[B3LYP-D4/C-PCM] aqueous H2O2/NH3 oxidation of the edge Si(OH)2-Si bond on an H-terminated Si10 cage representing Si(100), nonconcerted oxidation, 3 additional explicit H₂O, 1 M preformed etchant complex (remark: this method missed its lab check): Gibbs energy rise at 25 °C (between the two points that set ωB97M-V's barrier) = 55.2 kJ/mol
[LDA on r2SCAN+rVV10 geometries] substrate-free brookite-type TiO2 film ((010) orientation, 6 cation layers), indexed with a = 9.2 Å, b = 5.4 Å, c = 5.1 Å, coverage of 2 HF per 47 Å² on each surface (remark: not checked against measurements): surface energy (mean of both faces, relative to the crystal and free HF at 0 K) = 0.03 J/m², energy change from the bare film (per HF taken up, negative if favorable) = -1.708 eV
[LAK on r2SCAN geometries] amorphous In-Ga-Zn oxide (In:Ga:Zn = 1:4:1), O atom (bonded to 1 In and 2 Ga; 3.94 Å from the defect) at interstitial H (charge -1; as H on metal; nearest metals In at 1.9 Å, In at 2.1 Å, Ga at 2.8 Å, In at 3.0 Å and Ga at 3.0 Å) (remark: such values missed their lab check; a learned potential made the glass; usually not the lowest form at this charge): quadrupole coupling C_Q of ¹⁷O = 5.61 MHz
[r2SCAN+rVV10//rev-vdW-DF2] reaction Pt(CH3)2(CO)2* → Pt(CH3)2(CO)* + CO* on Si-terminated PtSi(011) (axes b < a < c) precovered with 2.5 H per nm², simulation cell of 1.58 nm² in the surface plane (remark: the same calculation in rev-vdW-DF2 missed its lab check on clean surfaces' barriers; only an estimate, as no saddle converged): energy of the transition state relative to the gas-phase reactant = -1.33 eV, energy of the transition state less that on the clean surface, both relative to the gas = -0.09 eV
[r2SCAN+rVV10] a-InGaZnO4, reaction In-O + H2 → In-H + H-O of one molecule with one In-O bond, at one 2.2 Å bond picked for a low transition state, with the attacked In bonded to 5 O, and the leaving O to 2 Zn and 2 In at angles of 103°, 104° and 105° to the bond, with the molecule beside it, before it reacts (remark: a learned potential made the glass; other bonds change too): Bader charge of the attacked In = 1.91 e, Bader charge of the leaving O = -1.24 e, Bader charge of the molecule's attacking H = -0.04 e, Bader charge of the transferred H = 0.03 e
[PBEsol on HSE06 geometries] wurtzite AlN in P63mc, Hf on Al's site next to Mg on Al's site, charge +1, spin 1/2, about Cs symmetry, nucleus: Al with 4 N at 1.89 to 1.90 Å, 2.85 Å from the atom with the most spin (remark: the isotropic part lacks core polarization): isotropic ²⁷Al hyperfine coupling a = 4.09 MHz, axial ²⁷Al hyperfine coupling b (A∥ = a + 2b) = 0.32 MHz
[r2SCAN with half a core hole] amorphous Ga2O3, hydroxyl's O at interstitial H (charge +1) (remark: such values missed their lab check; a learned potential made the glass; some sites include a lasting rearrangement of the glass): shift of the onset of the O K-edge absorption (relative to the same atom without the defect, mean over 31 sites) = 1.86 eV, shift of the onset of the O K-edge absorption (relative to the same atom without the defect, lowest of 31 sites) = 0.85 eV, shift of the onset of the O K-edge absorption (relative to the same atom without the defect, highest of 31 sites) = 3.05 eV, scatter (1σ) of the shift of the onset of the O K-edge absorption (over 31 sites) = 0.51 eV, shift of the onset of the O K-edge absorption (relative to the same atom without the defect, mean over the 26 sites where it's bonded to 2 Ga) = 1.91 eV, shift of the onset of the O K-edge absorption (relative to the same atom without the defect, mean over the 5 sites where it's bonded to 3 Ga) = 1.59 eV
[r2SCAN+rVV10//rev-vdW-DF2] H2 adsorbed on the Mo(110) surface precovered with 6.2 × 10^14 I atoms/cm², simulation cell of 1.12 nm² in the surface plane (remark: the same calculation in rev-vdW-DF2 missed its lab check on clean surfaces; it may split as it lands): change in adsorption energy from the clean surface (positive if weaker) = 0.25 eV
[HSE06 ΔSCF on r2SCAN geometries] zinc-blende GaAs in F-43m, Be on Ga's site next to Ga on As's site, charge +1, atom: As with 1 Be at 2.22 Å and 3 Ga at 2.47 to 2.52 Å, 2.2 Å from the defect (remark: such values missed their lab check; the ground state's spin is unsure; one k-point can split like atoms by about 0.3 eV): core-level As 3d binding-energy shift (relative to the perfect crystal) = 0.13 eV
[r2SCAN on HSE06 geometries] zinc-blende InP in F-43m, N on P's site next to O on P's site, charge 0, spin 1/2, about Cs symmetry, nucleus: P with 4 In at 2.55 to 2.63 Å, 2.63 Å from the atom with the most spin, mean of 2 alike: net spin on the atom (in its Voronoi cell) = 0.072 electrons
[DD-RSH-CAM] rutile GeO2 in P42/mnm, interstitial Au (remark: a lower state may be missing; spin-orbit coupling matters here, and is left out; less sure for a partly filled d or f shell; the host's gap may be too wide; this method missed its lab check): transition level above valence band (+4/+3) = 1.53 eV, transition level below conduction band (+4/+3) = 3.67 eV, transition level above valence band (+3/+2) = 2.01 eV, transition level below conduction band (+3/+2) = 3.19 eV, transition level above valence band (+2/+1) = 3.28 eV, transition level below conduction band (+2/+1) = 1.91 eV
[r2SCAN+rVV10//rev-vdW-DF2] dehydrogenation of HCOOH* to HCOO* by adsorbed N,N'-dimethylacetamidinate to form the adsorbed amidine on Co(0001), HMe-amd: N,N'-dimethylacetamidine, Me-amd: N,N'-dimethylacetamidinate (remark: not checked against measurements): reaction energy (each species adsorbed separately) = -0.44 eV
[r2SCAN+rVV10] beta-Si3N4 (10-10) (clean surface), surface Si atom (bonded to 4 N; 0.6 Å below the adsorbate-free surface's top heavy atom) beside intact adsorbed aniline, adsorbate coverage of 0.76 per nm² (remark: at best metastable, as a reacted form is lower; a bond of the surface opens): shortest bond length Si-N = 1.68 Å, longest bond length Si-N = 2.06 Å
[PBE0-D3(BJ)/SMD//B3LYP-D4 with no outer waters] complex formation equilibrium [Fe(H2O)6]³⁺ + C8H4O4²⁻ ⇄ [Fe(C8H4O4)(H2O)4]⁺ + 2 H2O in aqueous medium, ligand, in any protonation state: phthalate (remark: the same calculation in ωB97M-V/SMD missed its lab check; the method's mean absolute error on like measurements is 10.0 log units): log10 of the binding constant at 25 °C = 25.9
[r2SCAN+rVV10] SiCO glass without hydrogen (carbon content 9 at.%, represented by Si42C10O64), reaction Si-C + CH3OH → Si-OCH3 + H-C of one molecule with one Si-C bond, reaction at Si having 2 Si–O and 2 Si–C bonds, cleaving a representative 1.92 Å bond to C that is 4-fold coordinated by Si at 100°, 110° and 113° to the cleaved bond (remark: not checked against measurements; the glass is a bond-switching model): energy of the molecule beside the bond before it reacts (relative to the free gas and the empty glass) = -0.61 eV
[r2SCAN-D4/SMD//B3LYP-D4] HF-induced splitting of Ge(OGeH3)2(OH)-OGeH3 (GeO2 model cluster) at its Ge–O bond with H3O⁺ as co-reactant under aqueous conditions, reactants plus 3 explicit H2O, preformed etchant complex conc. 1 M, associative mechanism (remark: this method missed its lab check; the change with temperature is unreliable): log10 of the Eyring rate per bond in s⁻¹ (80 °C, 1 mol/L of preassociated etchant) = 6.7